- tailed-C7 adsorbed on Ru(0001), tailed-C7: a ring of six bare carbon atoms with a seventh on it: optB88-vdW//rev-vdW-DF2 (remark: the same calculation in rev-vdW-DF2 missed its lab check) formation energy referenced to gas-phase CH₄ and H₂ 12.23 eV
- N_O defect in melt-quenched amorphous InGaZnO₄ (quench rate: 270 K/ps), mean over sites, Fermi level at the conduction band minimum, against ½N2 and ½O2: DFT-r2SCAN (remark: a learned potential made the glass; not checked against measurements, and a related check on crystals missed) ΔEf (charge +1) 5.39 eV, ΔEf (charge -1) 4.06 eV
- nitrogen substituting for oxygen in amorphous indium zinc oxide with In:Zn = 2:1, mean over 3 sites with 2 In + 2 Zn around the defect's anion, Fermi level at the conduction band minimum, against ½N2 and ½O2: DFT-HSE06 (remark: a learned potential made the glass; not checked against measurements, and a related check on crystals missed) ΔEf (charge -1) 4.31 eV
- cyclo[C(CH2CH3)CH2CH2CHCH] adsorbed on Rh(111): rev-vdW-DF2 (remark: this method missed its lab check) formation energy referenced to gas-phase CH₄ and H₂ 4.56 eV
- CHNH adsorbate on Al-terminated γ-TiAl (110): r²SCAN+rVV10//rev-vdW-DF2 (remark: the same calculation in rev-vdW-DF2 missed its lab check; the slab's lower magnetic state isn't used) formation energy relative to CH₄(g), NH₃(g) and H₂(g) 1.14 eV
- CH₃C(CH)CH₃ adsorbate on Mo(110): rev-vdW-DF2 (remark: this method missed its lab check) formation energy referenced to gas-phase CH₄ and H₂ 2.00 eV
- interstitial H near the interfaces of the HfO₂/SiO₂ stack on Si(110), 2.7 Å into the amorphous SiO2 from interface 3, the second interface of SiO2 with HfO2, bonded to 1 O at charge +1, bonded to 1 Hf at charge -1, Fermi level at the VBM of Si, against H2 molecules: HISS (remark: one site in one model; not checked against measurements) ΔEf, charge state 0 2.27 eV
- Ta(NH3)Cp(CO) adsorbed on N-terminated ε-TaN(10-11): RPBE//rev-vdW-DF2 (remark: the same calculation in rev-vdW-DF2 missed its lab check) energy of formation from Ta(s), CH₄(g), H₂O(g), NH₃(g) and H₂(g) 6.11 eV
- CH₃NHCH adsorbate on W(110): r²SCAN+rVV10//rev-vdW-DF2 (remark: the same calculation in rev-vdW-DF2 missed its lab check) formation energy relative to CH₄(g), NH₃(g) and H₂(g) 0.83 eV
- O-vacancy defect near the interface of an amorphous HfO₂ film on amorphous In₃GaZn₂O₈, 4.3 Å into the amorphous HfO2 from interface 2, at a site bonded to 3 Hf, Fermi level at the VBM of amorphous In3GaZn2O8, against O2 molecules: HISS (remark: one site in one model; not checked against measurements) ΔEf, charge state 0 7.04 eV
- Mo(N(CH3)2)2 adsorbed on Si-terminated hexagonal MoSi2(10-11): r²SCAN+rVV10//rev-vdW-DF2 (remark: the same calculation in rev-vdW-DF2 missed its lab check) reaction energy to form it from solid molybdenum and gaseous CH₄, NH₃ and H₂ 2.82 eV
- Co(CH₂CHCH₂)(CO)₂ surface species on a CoSi₂(111) slab with silicon termination: rev-vdW-DF2 (remark: this method missed its lab check; some starts fell apart, so it may be short-lived) reaction energy to form it from solid cobalt and gaseous CH₄, H₂O and H₂ 5.60 eV
- single Cl-for-O substitution in an amorphous oxide with cation composition In:Ga:Zn = 1:1:4, at an O site originally bonded to Ga at 1.85 Å, Ga at 1.85 Å, Zn at 1.92 Å, Fermi level at the conduction band minimum, against ½Cl2 and ½O2: HISS (remark: a learned potential made the glass; not checked against measurements; one site in one model) ΔEf (charge +1) 2.88 eV
- interstitial O in amorphous In-Ga oxide (In:Ga = 1:2), at a site where it rests at charge 0 as a peroxide ion, with O bonded to Ga at 1.95 Å, In at 2.18 Å, and O bonded to In at 2.14 Å, In at 2.15 Å, Fermi level at the conduction band minimum, against ½O2: DD-PBE0 (remark: a learned potential made the glass; not checked against measurements, and a related check on crystals missed; one site in one model; includes a lasting rearrangement of the glass) ΔEf (charge -2) -2.22 eV
- CH₂CCH/RhAl(110) with mixed Al/Rh termination: optB88-vdW//rev-vdW-DF2 (remark: the same calculation in rev-vdW-DF2 missed its lab check) formation energy referenced to gas-phase CH₄ and H₂ 3.37 eV
- fluorine substituting for oxygen in amorphous indium zinc oxide with In:Zn = 5:1, at an O site originally bonded to Zn at 2.04 Å, In at 2.27 Å, In at 2.32 Å, In at 2.43 Å, In at 2.53 Å, Fermi level at the conduction band minimum, against ½F2 and ½O2: HISS (remark: a learned potential made the glass; not checked against measurements; one site in one model) ΔEf (charge +1) -1.49 eV, ΔEf (charge -1) 0.41 eV
- CHC adsorbed on Ir(111): RPBE//rev-vdW-DF2 (remark: the same calculation in rev-vdW-DF2 missed its lab check) formation energy referenced to gas-phase CH₄ and H₂ 3.21 eV
- CH₃NC(CH₃)N on (010)-oriented ScSi with a mixed Sc/Si terminating layer (crystal axes chosen so that c < a < b): optB88-vdW//rev-vdW-DF2 (remark: the same calculation in rev-vdW-DF2 missed its lab check; the program warned about an electronic state) formation energy relative to CH₄(g), NH₃(g) and H₂(g) 1.40 eV
- SiH3 adsorbed on Ni-terminated δ-Ni2Si(100) (axes b < a < c) precovered with 1.9 (EtCp) per nm², 1.57 nm² cell: RPBE//rev-vdW-DF2 (remark: the same calculation in rev-vdW-DF2 missed its lab check on clean surfaces) formation energy referenced to gas-phase SiH₄ and H₂ -0.19 eV
- Sc(CH₃C(CH₂)CH₃)I2 adsorbed on the Al/Sc-terminated Al₃Sc(111) surface: optB88-vdW//rev-vdW-DF2 (remark: the same calculation in rev-vdW-DF2 missed its lab check) reaction energy to form it from solid scandium and gaseous CH₄, HI and H₂ -3.07 eV
- CH₃N(C)CHCN(C)CH₃ adsorbate on Co(0001): r²SCAN+rVV10//rev-vdW-DF2 (remark: the same calculation in rev-vdW-DF2 missed its lab check) formation energy relative to CH₄(g), NH₃(g) and H₂(g) 8.90 eV
- PF/CoSi(100) with mixed Co/Si termination: RPBE//rev-vdW-DF2 (remark: the same calculation in rev-vdW-DF2 missed its lab check) formation energy relative to HF(g), PH₃(g) and H₂(g) -0.54 eV
- cyclo[CH2CH2CH2CH2CH2CH] adsorbed on Ru/Si-terminated CsCl-type RuSi(110): RPBE//rev-vdW-DF2 (remark: the same calculation in rev-vdW-DF2 missed its lab check) formation energy referenced to gas-phase CH₄ and H₂ 6.09 eV
- V_O near the a-SiO₂/a-InGaZnO₄ interface, model 2, 1.2 Å into the amorphous InGaZnO4 from interface 1, at a site bonded to 1 In + 2 Zn, Fermi level at the VBM of amorphous InGaZnO4, against O2 molecules: DFT-HSE06 (remark: one site in one model; not checked against measurements) ΔEf, charge state +1 1.51 eV, ΔEf, charge state 0 3.64 eV